Simulation summary

According to HSE06 ΔSCF on r2SCAN geometries, an In atom (neighbours O at 2.11, 2.16, 2.32, 2.33 and 2.38 Å; H at 1.85 Å; nearest metal In at 3.28 Å; 1.85 Å from the defect) at interstitial H (charge -1; as H on metal; nearest metals In at 1.8 Å, In at 2.0 Å, In at 2.1 Å, Ga at 3.2 Å and In at 3.5 Å) in amorphous In-Ga oxide (In:Ga = 2:1) (remark: not checked against measurements; a learned potential made the glass; usually not the lowest form at this charge; without the cell's charged background, about 0.2 eV higher per unit of positive charge) has a ΔEB(In 3d) with respect to the pristine-film In average of 0.09 eV.
At the rev-vdW-DF2 level, Al(CH3)3 on F/Mo(321) at an F precoverage of 10.8 atoms/nm² (slab cell with a surface area of 1.11 nm²) (remark: a pose with a barely broken bond is lower; an adsorbed state may be short-lived; it may split as it lands) shows a maximum Al-C bond length within the adsorbate of 1.99 angstrom.
According to HSE06 on r2SCAN+rVV10 geometries, wurtzite GaN with 4.17% Sr and 4.17% Hf on the cation sublattice (fully relaxed Ga44Sr2Hf2N48 supercell, one special quasi-random structure) (remark: this method missed its lab check) has a calculated electronic band gap (counting any defect levels) of 2.90 eV.
At the r2SCAN+rVV10 level, a wurtzite Zn0.67Mg0.33O(0001) capacitor with Hf(0001) electrodes under short-circuit boundary conditions (N = 8 cation planes, ordered zigzag-chain alloy, hcp Hf electrodes strained to the film, single domain, planes counted starting at the tail-side interface of P) (remark: not checked against measurements; an interface reacted) shows an out-of-plane polar cation–anion displacement δz in cation plane 7 of 0.71 angstrom and an out-of-plane polar cation–anion displacement δz in cation plane 8 of -2.97 angstrom.
At the r²SCAN level, the Al_Si–H complex near the interface between SiO2 and the polar faces of 4H-SiC (depth 0.6 Å in the 4H-SiC, SiO2 on Si-face (0001), interface 1) (remark: one site in one model; its depth differs with its charge; not checked against measurements) shows an energy gained by moving H from an interstitial site 7.0 Å into 4H-SiC to the bound site, EF at the valence-band edge of 4H-SiC of 2.26 eV, an Eb (positive = bound) vs. H_i at 7.0 Å depth in 4H-SiC, EF = (EV + EC)/2 of 4H-SiC of 2.38 eV and an Eb (positive = bound) vs. H_i at 7.0 Å depth in 4H-SiC, EF = E_CBM of 4H-SiC of -0.04 eV.
According to r2SCAN+rVV10, a supported Re_4 cluster on a single layer of MoSe2 (lowest-energy structure found, unreacted with the surface) (remark: this method missed its lab check; rests on an intact structure that is metastable against reacting with the surface) has an energy gain per atom on clustering of isolated adatoms (positive if clustering is favorable) of 2.66 eV, an energy to remove one atom from the cluster as an isolated adatom of 3.99 eV, a formation energy per metal atom (reference: bulk metal) of 4.01 eV, an E_bind per atom, free-atom reference (positive = stable) of 3.95 eV and a binding energy relative to separate adsorbed clusters of 2 and 2 atoms (positive if bound) of 4.63 eV.
According to B2GP-PLYP-D3(BJ)//ωB97X-D3(BJ), gaseous Y(allyl)3 (name: tris(allyl)yttrium) (remark: not checked against measurements) has a vertical ionization energy of 7.29 eV, an IE_ad of 7.09 eV, an AEA of 0.32 eV and an anion vertical detachment energy of 0.44 eV.
At the r2SCAN on HSE06 geometries level, Tc on Ga's site in InGaZnO4 (P2/m) (Ga and Zn ordered in rows, charge +1, spin 3/2, about Cs symmetry, nucleus: Tc with 5 O at 1.89 to 2.09 Å, part of the defect and with the most spin) (remark: not checked against measurements) shows a CQ(⁹⁹Tc) of -50.1 MHz.
According to GGA-PBEsol, S substituting for Si at the coincidence interface of tetragonal MoSi2(110) with Ru(0001) (one solute atom per 1.24 nm², matched at 7:19 surface cells, rotated by 4.2°, Ru strained by 1.6% and 1.3%) (remark: not checked against measurements; an idealized interface, with no sites tried inside the Ru) has a lowest segregation energy, referenced to a substitutional site in bulk MoSi2 (negative values favour segregation) of -1.09 eV.
At the DD-PBE0 on HSE06 geometries level, the Li-vacancy pair (Li_Mg–V_O) in MgO (charge 0, spin 1/2, about C4v symmetry, nucleus: Li with 5 O at 1.98 to 2.16 Å, part of the defect, 4.46 Å from the atom with the most spin) shows an isotropic HFCC of ⁷Li of 6.50 MHz, a ⁷Li dipolar hyperfine coupling T (A∥ = a_iso + 2T) of 1.81 MHz, an e²qQ/h for ⁷Li of -0.05 MHz and a Voronoi atomic spin population ρ of 0.081 electrons.
At the HISS level, C on N's site next to interstitial H in beta-Si3N4 (P63/m) (on the N site with 3 Si neighbours at a mean 1.74 Å, net spin 1 μB at charge -1 and 0 μB at charge -2, in a metastable form at charge -1) (remark: one charge is never the lowest (negative U); the pair isn't bound at some charges; such values missed their lab check) shows an E_rel (q = -1, from the q = -2 geometry) of 1.52 eV and an E_rel (q = -2, from the q = -1 geometry) of 3.50 eV.
According to RPBE, an O vacancy near the interface of SiO2 on Si(110) (5.0 Å into the amorphous SiO2 from interface 1, total charge 0, reaction: Si-Si + a free H atom → Si• + H-Si, or a bridge of H) (remark: one path at one site in one model; not checked against measurements) has a forward barrier height of 0.64 eV, an Ea,rev of 2.02 eV and a ΔE_rxn of -1.38 eV.
At the GGA-PBEsol level, rock salt GaN with Li on 12.5% of the cation sites and P on 12.5% of the cation sites (stress-free, one quasi-random Ga36Li6P6N48 cell) (remark: the same calculation in HSE06 missed its lab check) shows a calculated electronic band gap (counting any defect levels) of 1.04 eV.
According to rev-vdW-DF2, the reaction SiH2I2* → SiH2I* + I* on Ni/Si-terminated NiSi(111) precovered with 5.2 I per nm² (1.16 nm² cell) (remark: this method missed its lab check on clean surfaces' barriers; the surface itself rearranges) has an ETS − E(gas-phase reactant) of 1.07 eV.
According to rev-vdW-DF2//r2SCAN+rVV10, the etch step (*Ge)2(*GeH)GeH + Br(g) → (*Ge)2(*GeH)Ge• + HBr(g) (Br• taking H) on Ge(100)(2×1) with two H atoms per dimer (one on each Ge) (A_cell = 1.28 nm²) (remark: r2SCAN+rVV10 missed its lab check on barriers; no saddle was found; semilocal DFT tends to lower or remove radicals' barriers; the barrier from the intact adsorbed state is unknown; the path is probably at a poor site) has an overall activation barrier including desorption (largest uphill energy difference from any state to a later one) of 0.29 eV.
At the PBEsol with a finer k-mesh on r2SCAN+rVV10 geometries level, ferroelectric orthorhombic (Pca2_1) ZrO2(001) sandwiched between short-circuited Si-terminated WSi2(001) electrodes (8 cation planes thick, tetragonal WSi2 strained to fit the film, abrupt single-domain model, polarization counted from cubic fluorite, polarized from bottom to top, with one O moved from the film's outermost layer into the electrode at the bottom interface, one per 53 Å², neutral cell) (remark: the same calculation in r2SCAN+rVV10 missed its lab check) shows an energy to transfer that O atom into the electrode of 3.42 eV.
At the r2SCAN ΔSCF on r2SCAN+rVV10 geometries level, a surface O atom (bonded to H and 2 Hf; 0.1 Å above the adsorbate-free surface's top heavy atom) beside reacted SiMe3(OH) (split into C3H9OSi (on Hf) and H (on O)) on bare (-111) surface of monoclinic HfO2 (at a coverage of 0.76/nm²) (remark: its lab check passed, but had no case like this; other products may be lower) shows an EB(O 1s) (adsorbate-free surface E_vac = 0, calibrated to one experimental line) of 537.13 eV, a ΔBE(O 1s) vs. the substrate peak of 1.65 eV, an O 1s BE shift from the substrate line (initial-state part only) of 0.52 eV and a relaxation contribution to the O 1s chemical shift with respect to the substrate peak of 1.13 eV.
At the RPBE//r2SCAN+rVV10 level, the ligand transfer F* + AlCl(CH3)2 → CH3* + AlFCl(CH3), which hands CH3 to a top La atom (originally bonded to 9 F; already with 2 CH3 in place of as many F) on (0001)-oriented LaF3 surface (1.33 nm² slab cell) (remark: not checked against measurements; the ligand ends on another atom) shows a reaction energy at infinite separation of both reactants and products of 1.16 eV and a desorption energy (E_des) of the gas-phase product of 0.87 eV.
According to transition-state theory on rev-vdW-DF2 with r2SCAN+rVV10's prefactor, a single Si adatom on monolayer h-BN (remark: the same calculation in r2SCAN+rVV10 missed its lab check on barriers) has a k_hop per path along the easiest direction (T = 25 °C) of 1.1e+06 s⁻¹, a k_hop per path along the easiest direction (T = 100 °C) of 2.9e+07 s⁻¹, a k_hop per path along the easiest direction (T = 250 °C) of 1.2e+09 s⁻¹ and a k_hop per path along the easiest direction (T = 400 °C) of 9.7e+09 s⁻¹.
At the r2SCAN+rVV10 level, a substrate-free Hf0.5Zr0.5O2 film 2 cation layers thick, cut parallel to the (101) plane of the tetragonal P42/nmc crystal (hkl for a 3.6 × 3.6 × 5.2 Å cell, Hf/Zr planes alternating, 4 × (O → 2 F) per face per 45 Å²) (remark: not checked against measurements; the film left that phase as it relaxed, and what it became depends on the search) shows a magnitude of the vacuum potential step across the slab of 0.05 eV.
According to r2SCAN on HSE06 geometries, the Ag-Li pair (Ag_Zn–Li_i) in ZnO (charge +1, spin 1/2, about Cs symmetry, nucleus: Zn with 4 O at 1.94 to 2.03 Å, 2.79 Å from the atom with the most spin) has a CQ(⁶⁷Zn) of 11.3 MHz and a Voronoi atomic spin population ρ of 0.012 electrons.
According to r²SCAN, RuO2 (P4_2/mnm) (rutile structure, shear on the (010) plane in the [001] direction, remaining stresses relaxed to zero) (remark: run without spin, though a magnetic state lies lower at the highest stress) has a strain normal to the shear plane at 1.4% shear strain of 0.0 %, a strain normal to the shear plane at 3.5% shear strain of 0.1 %, a strain normal to the shear plane at 7% shear strain of 0.4 %, a strain normal to the shear plane at 10.5% shear strain of 0.8 %, a strain normal to the shear plane at 14% shear strain of 1.4 % and a strain normal to the shear plane at 17.5% shear strain of 2.1 %.
At the HSE06-D3(BJ)//r2SCAN+rVV10 level, the etch step (*Ge)2SiCl2 → the surface without it + SiCl2(g) (SiCl2 leaving; once the site has reacted with 1 HCl) on (2×1) Si0.5Ge0.5(100) with one chlorine atom chemisorbed on each atom of the surface dimers (at the Si that starts bonded to Cl at 2.05, Cl at 2.07, Ge at 2.40 and Ge at 2.41 Å, whose 2.41 Å bond breaks, whose 2.40 Å bond breaks, 1.22 nm² cell) (remark: includes the strain of a crowded layer; its k-points omit Γ, so the gap may be too wide; one random arrangement of the alloy) shows a calculated energy gap Eg of the thin slab with its surface states prior to the reaction of 1.89 eV, a pre-reaction highest occupied energy level of the slab with respect to vacuum of -6.59 eV, a vacuum-referenced lowest unoccupied eigenvalue of the slab prior to the step of -4.70 eV, a calculated post-step slab gap (thin slab, incl. surface states, free of gaseous products) of 1.06 eV, a highest occupied orbital energy ε_HOMO of the slab relative to E_vac (post-step, any volatile product removed) of -6.64 eV and a lowest unoccupied energy level of the slab relative to vacuum after the reaction step and removal of any gaseous product of -5.57 eV.
At the HSE06 on r2SCAN geometries level, an O atom (of a hydroxyl; neighbours Ga at 1.91 Å (which has 4 O), Zn at 1.98 Å (4 O), Zn at 2.24 Å (5 O); H at 1.005 Å; 1.01 Å from the defect) at an O vacancy holding two H (charge +2; as one H on metal and a hydroxyl; the missing O was bonded to 3 Ga; nearest metals Ga at 1.8 Å, Ga at 1.8 Å, Ga at 2.5 Å, Ga at 3.3 Å and Ga at 3.4 Å) in a-GaZnO (Ga:Zn = 5:1) (remark: such values missed their lab check; a learned potential made the glass) shows a ¹⁷O quadrupole coupling constant (C_Q) of -3.41 MHz and an asymmetry parameter η of the electric field gradient tensor of 0.84.